Relaxed structures from a DFT study of a free-standing 1.3 nm thick (0001) film of TaN (P-6m2); 9 atomic layers, both faces Ta-terminated, with 6.7 F atoms/nm² adsorbed in an ordered layer on the top face

They can include metastable forms, forms that only their symmetry keeps from distorting, and reference structures, such as a clean host or a free molecule. Many lattices were held, and may come from another functional.

A film (1 F, 8 N and 10 Ta atoms), relaxed in PBEsol:
19
Lattice="4.4058 2.5437 0 -1.4686 2.5437 0 0 0 26.5" pbc="T T F"
Ta 0.004 0.011 7.507
Ta 1.473 2.555 7.507
N 0.004 1.706 8.959
N 2.941 1.706 8.959
Ta 0.003 0.01 10.368
Ta 1.472 2.553 10.367
N 0.002 1.705 11.806
N 2.94 1.706 11.805
Ta 0.003 0.01 13.245
Ta 1.471 2.553 13.24
N 0 1.703 14.678
N 2.943 1.707 14.67
Ta 0.003 0.009 16.126
Ta 1.472 2.553 16.105
N 0 1.703 17.531
N 2.94 1.704 17.502
Ta 1.455 2.543 18.914
Ta 4.386 2.54 19.129
F 4.295 2.488 21.006

A film (1 F, 8 N and 10 Ta atoms), relaxed in PBEsol:
19
Lattice="4.4058 2.5437 0 -1.4686 2.5437 0 0 0 26.5" pbc="T T F"
Ta 1.46 2.546 7.503
Ta 4.397 2.546 7.503
N -0.009 1.698 8.956
N 2.928 1.698 8.956
Ta 1.458 2.546 10.364
Ta 4.396 2.546 10.364
N -0.012 1.7 11.804
N 2.925 1.7 11.805
Ta 1.455 2.55 13.239
Ta 4.391 2.549 13.239
N -0.014 1.705 14.674
N 2.918 1.703 14.675
Ta 1.448 2.553 16.118
Ta 4.389 2.555 16.11
N -0.021 1.706 17.521
N 2.919 1.708 17.528
Ta 4.362 2.542 18.956
Ta 1.461 2.563 18.997
F 1.395 0.831 20.435

A film (1 F, 8 N and 10 Ta atoms), relaxed in PBEsol:
19
Lattice="4.4058 2.5437 0 -1.4686 2.5437 0 0 0 26.5" pbc="T T F"
Ta 0.014 0.016 7.519
Ta 1.483 2.56 7.519
N 0.014 1.712 8.972
N 2.952 1.712 8.972
Ta 0.014 0.016 10.378
Ta 1.483 2.559 10.379
N 0.014 1.711 11.823
N 2.951 1.712 11.823
Ta 0.014 0.016 13.252
Ta 1.482 2.559 13.253
N 0.014 1.711 14.693
N 2.951 1.712 14.698
Ta 0.014 0.016 16.125
Ta 1.482 2.559 16.124
N 0.02 1.715 17.557
N 2.946 1.709 17.573
Ta 0.039 0.03 18.973
Ta 1.447 2.539 18.984
F 2.966 1.72 20.343

A film (1 F, 8 N and 10 Ta atoms, net moment 0.3 μB), relaxed in r2SCAN:
19
Lattice="4.4058 2.5437 0 -1.4686 2.5437 0 0 0 26.5" pbc="T T F"
Ta 0.014 0.016 7.468
Ta 1.483 2.56 7.468
N 0.014 1.712 8.942
N 2.951 1.712 8.942
Ta 0.014 0.016 10.353
Ta 1.483 2.56 10.354
N 0.014 1.712 11.812
N 2.951 1.712 11.812
Ta 0.014 0.016 13.249
Ta 1.482 2.559 13.249
N 0.014 1.711 14.703
N 2.951 1.712 14.708
Ta 0.014 0.016 16.143
Ta 1.482 2.559 16.142
N 0.021 1.715 17.582
N 2.945 1.708 17.605
Ta 0.041 0.031 19.015
Ta 1.445 2.538 19.024
F 2.966 1.72 20.389
